Relaxed structures from a DFT study of interstitial Li at the Ga core of the perfect 60° dislocation in GaP (F-43m)

They can include metastable forms and reference structures, such as a clean host or a free molecule. Learned potentials proposed many of the starting structures, and made any amorphous part.

The defect in the dipole's cell (Ga288LiP288, charge +1), relaxed in r2SCAN:
577
Lattice="18.2202 -18.9769 -0.8794 21.7806 18.9769 0.4988 0 0 15.4207" pbc="T T T"
P 23.857 -0.414 -0.238
P 22.121 -3.564 -0.001
Ga 17.618 -2.766 -0.016
Ga 24.333 -2.758 0.008
P 20.068 -6.72 0.144
Ga 22.284 -5.933 0.125
P 15.47 -3.604 0.067
P 19.853 -16.208 0.192
Ga 15.512 -15.411 0.249
Ga 22.144 -15.412 0.191
P 22.299 -13.039 0.218
Ga 24.572 -12.282 0.235
Ga 17.87 -12.245 0.246
P 17.908 -9.885 0.245
P 24.621 -9.883 0.213
Ga 20.124 -9.087 0.203
P 26.878 -6.654 0.191
Ga 15.636 -5.95 0.202
P 29.169 -3.303 0.183
P 15.654 -13.054 0.304
Ga 26.875 -9.083 0.253
Ga 29.129 -5.772 0.259
P 10.659 -0.655 0.265
Ga 13.528 -9.114 0.36
P 13.47 -6.787 0.361
Ga 11.184 -2.924 0.387
P 11.33 -9.89 0.483
Ga 31.625 -2.636 0.48
Ga 9.107 -6.126 0.589
P 38.885 -0.417 0.635
P 6.883 -6.778 0.695
P 9.095 -3.839 0.709
P 32.265 -0.318 0.722
Ga 34.573 0.432 0.676
Ga 4.981 -2.747 0.844
P 35.067 2.764 0.809
Ga 33.123 6.778 0.926
P 5.518 -0.429 1.037
Ga 7.867 0.298 1.045
Ga 1.171 0.425 1.01
Ga 30.905 3.824 0.968
P 30.896 6.116 1.023
P 8.489 2.63 1.107
P 28.746 3.009 1.107
Ga 28.668 9.888 1.126
Ga 10.91 3.313 1.23
P 10.88 5.77 1.211
Ga 26.491 6.826 1.207
P 13.133 9.078 1.234
P 26.459 9.145 1.221
P 24.336 5.955 1.306
Ga 13.124 6.65 1.281
P 19.873 9.08 1.33
Ga 15.388 9.869 1.305
Ga 22.088 9.888 1.307
P 22.145 12.249 1.337
P 15.452 12.264 1.314
Ga 24.361 13.07 1.298
P 15.622 2.727 1.408
P 22.313 2.754 1.448
Ga 17.834 3.543 1.436
Ga 24.457 3.606 1.363
P 17.694 5.914 1.357
Ga 19.909 6.714 1.354
Ga 17.724 13.033 1.353
P 17.92 15.403 1.418
P 24.532 15.425 1.377
Ga 20.207 16.216 1.422
P 13.863 -0.512 1.494
Ga 16.011 0.369 1.59
P 20.53 -0.421 1.671
P 27.164 -0.339 1.699
Ga 22.696 0.409 1.655
P 18.758 -3.571 1.933
Ga 20.943 -2.769 1.898
P 25.572 -3.515 1.975
Ga 14.346 -2.809 1.976
Ga 27.822 -2.661 2.033
Ga 29.076 0.872 1.952
Ga 18.791 -15.403 2.128
Ga 21.196 -12.245 2.146
P 21.243 -9.873 2.133
Ga 23.483 -9.092 2.131
P 16.746 -6.739 2.13
P 23.447 -6.709 2.068
Ga 18.936 -5.931 2.063
Ga 25.681 -5.901 2.094
P 16.543 -16.229 2.163
P 18.954 -13.039 2.166
Ga 14.602 -12.234 2.245
P 27.996 -9.921 2.198
Ga 16.811 -9.09 2.178
P 30.266 -6.622 2.213
P 14.615 -9.896 2.273
Ga 12.372 -6.026 2.305
P 12.255 -3.708 2.292
Ga 10.229 -9.152 2.432
Ga 32.554 -5.891 2.354
P 32.713 -3.5 2.411
P 10.202 -6.849 2.49
Ga 35.064 -2.751 2.47
Ga 5.843 -5.963 2.646
P 35.574 -0.416 2.591
Ga 37.865 0.407 2.577
P 5.93 -3.627 2.747
Ga 8.142 -2.968 2.676
Ga 31.364 0.7 2.678
Ga 34.104 3.652 2.753
P 34.177 5.977 2.831
P 2.202 -0.397 2.932
P 31.9 2.97 2.862
P 8.761 -0.703 2.998
Ga 4.498 0.413 2.962
P 5.01 2.751 2.996
Ga 7.364 3.472 3.029
P 7.465 5.871 3.049
Ga 29.804 6.846 2.974
P 29.774 9.151 3.03
Ga 27.645 3.766 3.064
P 27.61 6.076 3.107
Ga 9.75 6.62 3.118
Ga 12.007 9.916 3.141
P 12.171 2.609 3.195
P 14.303 5.884 3.231
Ga 23.225 6.743 3.238
P 16.519 9.077 3.24
P 23.184 9.096 3.227
Ga 25.375 9.922 3.163
P 25.411 12.26 3.211
Ga 12.619 0.238 3.312
P 25.569 2.807 3.294
Ga 14.406 3.492 3.296
P 21.037 5.924 3.286
Ga 16.54 6.693 3.273
Ga 18.758 9.867 3.258
P 18.823 12.239 3.278
Ga 21.065 13.044 3.274
P 21.26 15.407 3.34
Ga 23.509 16.242 3.32
P 19 2.749 3.386
Ga 21.184 3.564 3.362
P 17.194 -0.426 3.563
P 23.849 -0.414 3.623
Ga 19.366 0.396 3.56
Ga 25.974 0.484 3.576
Ga 17.617 -2.767 3.838
P 15.469 -3.605 3.922
P 22.118 -3.566 3.854
Ga 24.33 -2.758 3.856
P 19.855 -16.208 4.048
Ga 22.145 -15.412 4.047
P 20.067 -6.722 3.999
P 26.878 -6.654 4.044
Ga 22.282 -5.935 3.979
P 29.163 -3.298 4.027
Ga 15.508 -15.412 4.102
P 22.3 -13.039 4.073
Ga 24.573 -12.281 4.09
Ga 17.869 -12.246 4.1
P 17.907 -9.886 4.1
P 24.621 -9.883 4.068
Ga 20.123 -9.088 4.058
Ga 26.875 -9.081 4.107
Ga 15.636 -5.951 4.057
Ga 29.129 -5.766 4.108
P 10.659 -0.655 4.121
P 15.652 -13.055 4.158
Ga 13.528 -9.114 4.214
P 13.47 -6.788 4.216
Ga 11.184 -2.924 4.242
P 11.33 -9.891 4.337
Ga 31.615 -2.634 4.327
Ga 9.107 -6.127 4.444
P 6.883 -6.779 4.549
P 38.893 -0.419 4.493
Ga 34.558 0.432 4.525
P 9.095 -3.84 4.563
P 32.238 -0.31 4.565
Ga 4.981 -2.747 4.699
P 35.063 2.763 4.66
Ga 30.907 3.821 4.819
Ga 33.123 6.777 4.778
P 5.516 -0.428 4.892
Ga 7.866 0.298 4.9
Ga 1.175 0.425 4.867
P 30.897 6.114 4.877
P 8.488 2.63 4.962
P 28.752 3.006 4.966
Ga 28.667 9.887 4.979
Ga 10.91 3.313 5.085
P 10.88 5.771 5.066
Ga 13.124 6.652 5.136
Ga 26.496 6.814 5.05
P 13.133 9.08 5.087
P 26.461 9.136 5.071
Ga 24.457 3.606 5.214
P 17.694 5.914 5.213
P 24.337 5.954 5.16
Ga 19.909 6.714 5.21
P 19.873 9.08 5.186
Ga 15.387 9.872 5.158
Ga 22.088 9.888 5.162
P 22.145 12.249 5.192
P 15.45 12.267 5.165
Ga 17.722 13.034 5.208
Ga 24.361 13.071 5.154
P 24.532 15.425 5.233
P 13.864 -0.512 5.349
P 15.622 2.726 5.263
P 22.312 2.754 5.303
Ga 17.835 3.542 5.291
P 17.916 15.403 5.27
Ga 20.205 16.216 5.277
Ga 16.012 0.369 5.445
P 20.524 -0.422 5.528
P 27.162 -0.341 5.545
Ga 22.687 0.408 5.507
P 18.756 -3.573 5.787
P 25.569 -3.516 5.826
Ga 14.347 -2.809 5.831
Ga 20.939 -2.77 5.75
Ga 29.065 0.875 5.819
P 23.446 -6.71 5.922
Ga 18.935 -5.932 5.918
Ga 25.68 -5.902 5.945
Ga 27.819 -2.661 5.875
P 16.541 -16.229 6.017
Ga 18.79 -15.403 5.983
P 18.953 -13.04 6.021
Ga 21.195 -12.246 6.001
P 21.243 -9.874 5.988
Ga 16.811 -9.091 6.033
Ga 23.482 -9.093 5.985
P 16.745 -6.74 5.985
Ga 14.602 -12.234 6.099
P 14.615 -9.896 6.128
P 27.996 -9.921 6.052
P 30.265 -6.622 6.063
P 12.256 -3.708 6.147
Ga 12.373 -6.026 6.16
Ga 32.553 -5.89 6.206
Ga 10.229 -9.151 6.287
P 10.202 -6.849 6.345
P 32.711 -3.498 6.259
Ga 35.062 -2.752 6.322
P 35.572 -0.416 6.437
Ga 37.863 0.407 6.427
Ga 5.843 -5.964 6.5
Ga 8.142 -2.969 6.531
Ga 31.358 0.7 6.533
P 5.93 -3.628 6.601
Ga 34.105 3.651 6.606
P 31.901 2.969 6.716
P 34.177 5.977 6.685
P 2.202 -0.396 6.791
Ga 4.498 0.413 6.819
Ga 29.804 6.847 6.825
P 8.761 -0.703 6.853
P 5.011 2.751 6.851
Ga 7.364 3.472 6.885
Ga 27.642 3.775 6.903
P 7.465 5.871 6.904
P 29.774 9.152 6.884
P 12.171 2.609 7.049
P 27.609 6.081 6.961
Ga 9.75 6.62 6.973
Ga 12.006 9.916 6.993
Ga 25.378 9.916 7.015
P 25.571 2.808 7.147
P 14.303 5.884 7.085
P 21.038 5.924 7.141
Ga 16.54 6.693 7.127
Ga 23.226 6.743 7.092
P 16.519 9.077 7.093
P 23.184 9.095 7.081
Ga 18.758 9.867 7.113
P 18.823 12.239 7.132
P 25.412 12.255 7.064
Ga 21.064 13.044 7.129
Ga 12.619 0.238 7.167
P 19.001 2.749 7.242
Ga 14.406 3.492 7.151
Ga 21.184 3.564 7.216
P 21.259 15.407 7.195
Ga 23.508 16.242 7.175
P 17.194 -0.426 7.42
Ga 19.366 0.396 7.418
Ga 25.964 0.482 7.41
P 23.842 -0.416 7.477
P 22.114 -3.567 7.708
Ga 17.618 -2.766 7.694
Ga 24.322 -2.759 7.701
Ga 22.281 -5.936 7.833
P 15.47 -3.604 7.777
P 19.853 -16.208 7.903
Ga 22.144 -15.412 7.902
P 22.299 -13.039 7.928
Ga 24.572 -12.283 7.945
P 24.621 -9.884 7.923
Ga 20.122 -9.089 7.913
P 20.066 -6.723 7.854
P 26.877 -6.656 7.896
Ga 15.637 -5.95 7.912
P 29.163 -3.304 7.874
Ga 15.509 -15.411 7.956
P 15.652 -13.054 8.013
Ga 17.869 -12.246 7.955
P 17.906 -9.886 7.956
Ga 26.874 -9.084 7.961
Ga 29.127 -5.773 7.956
P 10.66 -0.655 7.975
Ga 13.529 -9.112 8.069
P 13.471 -6.786 8.071
Ga 11.184 -2.924 8.097
P 11.331 -9.887 8.192
Ga 31.617 -2.639 8.177
Ga 9.107 -6.127 8.299
P 6.884 -6.78 8.404
P 9.095 -3.84 8.419
P 38.883 -0.417 8.351
P 32.255 -0.316 8.409
Ga 34.569 0.433 8.373
P 35.062 2.764 8.515
Ga 4.981 -2.747 8.554
Ga 33.127 6.781 8.632
P 5.518 -0.429 8.747
Ga 1.171 0.425 8.724
Ga 30.918 3.836 8.667
P 30.899 6.125 8.732
Ga 7.868 0.298 8.755
P 8.489 2.63 8.817
P 28.75 3.051 8.823
Ga 28.668 9.886 8.834
Ga 10.91 3.313 8.94
P 10.88 5.77 8.92
Ga 26.497 6.813 8.907
P 13.133 9.078 8.94
P 26.462 9.135 8.927
P 24.337 5.955 9.016
Ga 13.124 6.65 8.99
P 19.873 9.08 9.04
Ga 15.388 9.869 9.012
Ga 22.089 9.888 9.017
P 22.145 12.248 9.046
P 15.451 12.265 9.016
Ga 24.362 13.069 9.007
P 15.622 2.727 9.118
Ga 17.834 3.543 9.146
Ga 24.457 3.609 9.066
P 17.694 5.914 9.067
Ga 19.909 6.714 9.064
Ga 17.723 13.033 9.063
P 17.917 15.404 9.123
P 24.532 15.424 9.086
Ga 20.205 16.216 9.132
P 13.863 -0.512 9.204
P 22.314 2.755 9.159
Ga 16.011 0.369 9.301
P 20.529 -0.421 9.386
P 27.163 -0.341 9.398
Ga 22.693 0.41 9.368
P 18.758 -3.572 9.644
Ga 20.942 -2.768 9.607
Ga 29.063 0.913 9.564
P 25.55 -3.521 9.678
Ga 14.347 -2.809 9.686
Ga 27.788 -2.686 9.695
Ga 18.79 -15.403 9.838
P 21.242 -9.874 9.843
Ga 23.482 -9.095 9.84
P 16.746 -6.739 9.84
P 23.445 -6.711 9.777
Ga 18.936 -5.931 9.774
Ga 25.679 -5.909 9.797
P 16.54 -16.228 9.872
P 18.953 -13.04 9.876
Ga 21.195 -12.246 9.856
P 27.996 -9.923 9.907
Ga 16.811 -9.091 9.888
P 30.27 -6.627 9.911
Ga 14.601 -12.235 9.954
P 14.615 -9.897 9.983
Ga 12.373 -6.026 10.015
P 12.255 -3.708 10.003
Ga 10.23 -9.15 10.143
Ga 32.561 -5.902 10.061
P 32.722 -3.509 10.104
P 10.202 -6.848 10.2
Ga 35.071 -2.754 10.177
P 35.554 -0.415 10.3
Ga 37.857 0.409 10.289
Ga 31.373 0.722 10.345
Ga 5.844 -5.964 10.355
Ga 8.143 -2.969 10.386
P 5.93 -3.628 10.457
Ga 34.103 3.651 10.46
P 34.174 5.977 10.54
P 2.203 -0.397 10.643
P 31.889 2.98 10.576
P 8.761 -0.703 10.708
Ga 4.499 0.412 10.672
P 5.011 2.751 10.706
Ga 7.364 3.472 10.74
Ga 29.806 6.848 10.685
P 29.774 9.153 10.74
Ga 27.641 3.774 10.788
P 7.465 5.87 10.759
P 27.611 6.082 10.821
Ga 9.75 6.618 10.828
Ga 12.008 9.907 10.848
P 12.171 2.609 10.905
P 14.303 5.884 10.94
Ga 23.226 6.743 10.947
P 16.519 9.077 10.948
P 23.184 9.095 10.936
Ga 25.377 9.919 10.868
P 25.412 12.257 10.919
Ga 12.618 0.239 11.022
P 25.568 2.815 11.003
Ga 14.406 3.492 11.006
P 21.037 5.925 10.996
Ga 16.54 6.693 10.982
Ga 18.758 9.867 10.968
P 18.824 12.238 10.986
Ga 21.066 13.043 10.984
P 21.26 15.406 11.048
Ga 23.509 16.241 11.029
P 19.001 2.75 11.097
Ga 21.184 3.565 11.071
P 17.194 -0.426 11.275
P 23.861 -0.41 11.337
Ga 19.365 0.396 11.273
Ga 25.983 0.5 11.284
Ga 17.618 -2.766 11.549
P 15.47 -3.604 11.633
P 22.12 -3.564 11.565
Ga 24.33 -2.753 11.569
P 20.068 -6.72 11.71
Ga 22.284 -5.934 11.69
P 29.149 -3.331 11.736
Li 29.415 -0.852 11.671
P 19.854 -16.208 11.757
Ga 15.511 -15.41 11.811
Ga 22.145 -15.412 11.757
P 22.299 -13.039 11.783
Ga 24.572 -12.284 11.801
Ga 17.869 -12.245 11.81
P 17.907 -9.885 11.811
P 24.619 -9.885 11.778
Ga 20.123 -9.087 11.769
Ga 26.873 -9.09 11.818
P 26.87 -6.66 11.754
Ga 15.637 -5.95 11.767
Ga 29.131 -5.832 11.818
P 10.66 -0.655 11.831
P 15.651 -13.053 11.869
Ga 13.529 -9.112 11.925
P 13.471 -6.786 11.927
P 11.332 -9.888 12.048
Ga 11.184 -2.924 11.952
Ga 31.686 -2.684 12.049
Ga 9.107 -6.126 12.154
P 38.89 -0.419 12.202
Ga 34.555 0.443 12.238
P 6.883 -6.778 12.259
P 9.095 -3.839 12.274
P 32.17 -0.315 12.279
Ga 4.981 -2.747 12.409
P 35.058 2.769 12.372
Ga 30.906 3.83 12.543
Ga 33.126 6.78 12.49
P 5.517 -0.429 12.602
Ga 7.867 0.298 12.611
Ga 1.175 0.425 12.576
P 30.9 6.121 12.589
P 8.489 2.63 12.673
P 28.743 3.043 12.707
Ga 28.668 9.888 12.69
Ga 10.91 3.312 12.795
P 10.88 5.77 12.776
Ga 13.124 6.65 12.846
Ga 26.493 6.822 12.762
P 13.133 9.078 12.797
P 26.46 9.142 12.781
Ga 24.456 3.608 12.929
P 17.694 5.914 12.923
P 24.337 5.955 12.872
Ga 19.909 6.714 12.92
P 19.873 9.08 12.896
Ga 15.388 9.867 12.868
Ga 22.089 9.888 12.872
P 22.145 12.249 12.902
P 15.453 12.263 12.874
Ga 17.726 13.031 12.918
Ga 24.362 13.069 12.863
P 24.532 15.424 12.942
P 15.622 2.727 12.973
P 22.312 2.755 13.014
Ga 17.834 3.543 13.001
P 17.92 15.401 12.979
Ga 20.208 16.215 12.986
P 13.863 -0.511 13.059
P 20.529 -0.421 13.239
Ga 16.011 0.369 13.156
Ga 22.693 0.411 13.22
P 27.217 -0.32 13.257
P 18.758 -3.571 13.499
P 25.569 -3.51 13.54
Ga 14.347 -2.809 13.541
Ga 20.943 -2.768 13.464
P 23.449 -6.706 13.633
Ga 18.936 -5.931 13.629
Ga 27.819 -2.685 13.626
P 16.54 -16.228 13.727
Ga 18.791 -15.402 13.692
P 18.953 -13.039 13.731
Ga 21.196 -12.245 13.711
P 21.244 -9.872 13.699
Ga 16.812 -9.089 13.744
Ga 23.484 -9.092 13.697
P 16.747 -6.738 13.695
Ga 25.684 -5.902 13.663
Ga 14.604 -12.231 13.812
P 14.616 -9.894 13.838
P 27.996 -9.923 13.764
P 30.269 -6.627 13.784
Ga 29.023 1.013 13.762
Ga 12.374 -6.025 13.871
Ga 32.562 -5.904 13.919
P 12.256 -3.707 13.858
Ga 10.231 -9.149 13.998
P 32.73 -3.512 13.992
Ga 35.078 -2.755 14.036
P 10.203 -6.847 14.056
P 35.559 -0.416 14.148
Ga 37.86 0.409 14.135
Ga 5.843 -5.963 14.211
Ga 8.142 -2.969 14.241
P 5.93 -3.627 14.312
Ga 31.362 0.718 14.296
Ga 34.115 3.659 14.324
P 31.911 2.982 14.432
P 34.179 5.982 14.398
P 2.203 -0.397 14.499
Ga 4.498 0.412 14.528
Ga 29.808 6.853 14.541
P 8.761 -0.703 14.563
P 5.011 2.751 14.561
Ga 7.364 3.471 14.595
Ga 27.631 3.815 14.643
P 7.465 5.87 14.615
P 29.776 9.157 14.596
P 27.604 6.112 14.681
Ga 9.75 6.617 14.684
Ga 12.008 9.907 14.707
Ga 25.376 9.919 14.726
P 12.171 2.609 14.76
P 14.303 5.884 14.796
Ga 16.54 6.693 14.838
Ga 23.226 6.744 14.804
P 16.519 9.077 14.805
P 23.184 9.096 14.792
Ga 18.758 9.867 14.824
P 18.824 12.238 14.843
P 25.412 12.257 14.775
Ga 21.066 13.043 14.839
Ga 12.618 0.239 14.877
P 25.573 2.812 14.86
Ga 14.406 3.492 14.862
Ga 21.183 3.564 14.928
P 21.037 5.924 14.852
P 21.26 15.406 14.905
Ga 23.509 16.241 14.885
P 19 2.75 14.952
P 17.195 -0.426 15.129
Ga 19.366 0.396 15.128
Ga 25.981 0.489 15.16
